Q: What does HSE06 give for Ge2Se3S [Cm]?
A: The ion-clamped dielectric constant is 5.16, the RI is 2.27, the birefringence Δn is 0.556, the normal-incidence reflectance below the band gap is 0.151 and the high-frequency polarizability α$_{∞}$ is 23.6 Å³ per formula unit.

Task: estimate the r²SCAN result for CoRu$_{3}$ [P$\bar{6}$m2].
Answer: pressure shift rate of the highest-frequency vibrational mode 2.9 cm-1/GPa, Gruneisen parameter of the highest phonon mode 3.08, minimum phonon Gruneisen parameter with a low-frequency cutoff of 50 cm-1 1.39 and bulk modulus (K) 289 GPa

Task: estimate the r²SCAN result for Hf [P6$_{3}$/mmc].
Answer: unscreened plasma frequency 4.4 eV, rms electron speed at E$_{F}$ 0.39 ×10⁶ m/s, density of states at the Fermi level for both spins 1.12 per eV per atom, electron–phonon coupling constant λ 0.80, transport electron-phonon coupling constant 0.88 and λ$_{tr}$-weighted median phonon energy 12 meV
Experiment gives Hf (hcp, P63/mmc) an electron–phonon coupling constant of 0.41 (by McMillan's formula, from Tc and Debye temperature with mu* = 0.17).

Task: estimate the r²SCAN result for BeGeAs2 [I-42d].
Answer: position of the strongest Raman peak 200 cm⁻¹, integrated intensity of the strongest Raman line as a percentage of the total 28, scattering efficiency of the strongest Raman line 7300 ×10⁻⁹ per cm per sr, total Raman scattering efficiency 26000 ×10⁻⁹ per cm per sr and average electronic dielectric constant 11.16

Q: What does r²SCAN+U and HSE06 give for MnAsO4 [P21/c]?
A: The frequency of the strongest IR mode is 739 cm⁻¹, the absolute infrared intensity of the most intense band is 974 km/mol, the total intensity of the IR-active modes is 4824 km/mol and the ω$_{LO}$,max is 963 cm⁻¹.

Task: estimate the r²SCAN+rVV10 and r²SCAN result for Cd2ZnTe3 [Cc].
Answer: elastic stiffness constant C$_{11}$ 72.2 GPa, elastic stiffness constant C$_{12}$ 35.0 GPa, elastic stiffness constant C$_{13}$ 29.9 GPa, elastic stiffness constant C$_{22}$ 72.8 GPa, elastic stiffness constant C$_{23}$ 30.3 GPa and elastic stiffness constant C$_{33}$ 76.0 GPa

Q: What does r²SCAN give for BaGeB2Se6 [P1]?
A: The phonon free energy F$_{ph}$(50 K) is 42 meV per atom, the phonon free energy F$_{ph}$(100 K) is 37 meV per atom, the phonon free energy F$_{ph}$(200 K) is 18 meV per atom, the phonon free energy F$_{ph}$(298 K) is -10 meV per atom, the phonon free energy F$_{ph}$(600 K) is -138 meV per atom and the phonon free energy F$_{ph}$(1000 K) is -365 meV per atom.

Q: What does r²SCAN give for Li$_{3}$GdP$_{2}$ [P$\bar{3}$m1] (at 300 K)?
A: The lattice thermal conductivity (k$_{L}$) is 4.1 W/m·K, the isotopically pure κ$_{ph}$ is 4.2 W/m·K, the lattice thermal conductivity at a grain size of 100 nm is 2.8 W/m·K, the phonon thermal diffusivity D$_{ph}$ is 1.9 mm²/s, the isochoric volumetric heat capacity is 2.16 MJ/(m³ K) and the heat-capacity-weighted anharmonic linewidth (% of frequency) is 2.5.